Simulation summary

Q: What does r²SCAN give for Ni2SnSe3 (space group P-3m1)?
A: The net magnetization is 0.00 Bohr magnetons per atom.

Q: What does r²SCAN give for orthorhombic Ba₆InZn₂ (space group Immm)?
A: The net magnetization is 0.09 Bohr magnetons per atom.

Q: What does r²SCAN give for trigonal MgO₉Ru₂Sr₃ (space group P-3m1)?
A: The net magnetization is 0.00 Bohr magnetons per atom.

Q: What does r²SCAN give for GdLuCu2Ge2 (space group P3m1)?
A: The net magnetization is 0.00 Bohr magnetons per atom.

Q: What does r²SCAN give for monoclinic Co₂Rh (space group C2/m)?
A: The net magnetization is 1.63 Bohr magnetons per atom.

Q: What does r²SCAN+rVV10 give for monoclinic Na₂PaPuTe₄ (space group P2/m)?
A: The net magnetization is 0.88 Bohr magnetons per atom.

Q: What does r²SCAN give for tetragonal AgMnPSr (space group P4/nmm)?
A: The net magnetization is 0.00 Bohr magnetons per atom.

Task: estimate the r²SCAN result for tetragonal Al₂CoFe₂RhTi₂ (space group P-4m2).
Answer: net magnetization 0.00 Bohr magnetons per atom

Task: estimate the r²SCAN+rVV10 result for monoclinic La₂Li₃NpSe₆ (space group C2/m).
Answer: net magnetization 0.00 Bohr magnetons per atom

Q: What does r²SCAN give for Sc2Ni9Cu (space group P4/mmm)?
A: The net magnetization is 0.27 Bohr magnetons per atom.

Q: What does r²SCAN give for orthorhombic HfMnV (space group Imma)?
A: The net magnetization is 0.09 Bohr magnetons per atom.

Q: What does r²SCAN+U give for Ag2Ni2RhO6 (space group C2/m)?
A: The net magnetization is 0.09 Bohr magnetons per atom.